{"formula": "Ga2ZnRh4Cr", "sg": "P4/mmm, #123", "xc": "r²SCAN", "normalized volume derivative of the magnetic moment, (V/M)(dM/dV)": 0.95, "bulk modulus [GPa]": 208}
{"formula": "Tc2La2Cl", "sg": "P63/mmc, #194", "xc": "r2SCAN+rVV10", "lightness (L*)": 72, "redness (a*)": 1, "yellowness (b*)": 1, "CIELAB chroma C*": 2}
{"formula": "Ga2InMg4", "sg": "R-3m, #166", "xc": "r²SCAN", "lightness (L*)": 91, "redness (a*)": -1, "yellowness (b*)": 1, "CIELAB chroma C*": 2}
{"formula": "Ga2Ba6O", "sg": "P21/c, #14", "xc": "r²SCAN", "formation enthalpy [eV atom⁻¹]": -0.82}
{"formula": "HgCu2GeTe2Se2", "sg": "C2, #5", "xc": "r2SCAN+rVV10", "R(450 nm) [%]": 31, "R(550 nm) [%]": 32, "R(633 nm) [%]": 32, "R(650 nm) [%]": 33}
{"formula": "SrMg2WN4", "sg": "Pmn21", "xc": "r²SCAN", "m_h* along a [m_0]": 1.0, "b-axis hole effective mass [m_0]": 3.5, "m_h* (∥ c) [m_0]": 3.7}
{"formula": "C40 TaSi2", "sg": "P6422", "xc": "r²SCAN", "bare intraband plasma frequency ħω_p [eV]": 3.65, "lowest principal unscreened plasma frequency [eV]": 3.34, "lowest bulk plasmon energy [eV]": 21.19, "total solar absorptance of an opaque surface [%]": 50, "T_lum (film thickness 10 nm) [%]": 19, "spectral extent of optical hyperbolicity [eV]": 0.00, "measured": "plasma energy = 2.7 eV (optical)"}
{"formula": "zinc diarsenide", "sg": "I4122, #98", "xc": "HSE", "calculated energy gap [eV]": 1.07, "measured": "ZnAs2 (P21/c): band gap = 0.92 eV"}
{"formula": "NbLa3Sb5", "sg": "P63/mcm, #193", "xc": "r2SCAN+rVV10", "d_NN(Nb–Sb) [Å]": 2.90, "NN Sb–Sb separation [Å]": 3.13, "d_NN(La–Sb) [Å]": 3.23}
{"formula": "MoPdBaO6", "sg": "P312, #149", "xc": "r²SCAN", "Pugh's ratio B/G": 2.69, "speed of sound (longitudinal) [km s⁻¹]": 5.17, "transverse wave speed c_T [km s⁻¹]": 2.58, "average acoustic velocity [km s⁻¹]": 2.89, "Debye temperature [K]": 348, "minimum lattice contribution to the thermal conductivity [W/m·K]": 0.94}
{"formula": "Fe2Gd2I", "sg": "P63/mmc, #194", "xc": "r²SCAN", "average QTAIM charge of Gd [e]": 1.39, "average QTAIM charge of Fe [e]": -0.98, "average QTAIM charge of I [e]": -0.83}
{"formula": "Al3Cu2NiZr2Hf", "sg": "Amm2, #38", "xc": "r²SCAN", "plasma frequency [eV]": 2.40, "r.m.s. Fermi speed [×10⁵ m/s]": 2.82, "figure of merit ρ_0λ [×10⁻¹⁶ Ω m²]": 26.3, "ω_p,min [eV]": 1.48, "ω_p,max [eV]": 3.55, "best-axis ρλ [×10⁻¹⁶ Ω m²]": 12.9}